zinc-blende GaAs, tungsten interstitial (Wᵢ), charge +3, spin 3/2, about Td symmetry, nucleus: As with 4 Ga at 2.44 to 2.45 Å, 8.52 Å from the atom with the most spin, mean of 12 alike by HSE06 (remark: the isotropic part lacks core polarization; in a test radical the isotropic part was over 25% off the all-electron value) → principal HFCC A(⁷⁵As), smallest in magnitude 0.73 MHz, ⁷⁵As hyperfine principal component A_2 (ordered by magnitude) 0.73 MHz, principal HFCC A(⁷⁵As), greatest in magnitude 1.38 MHz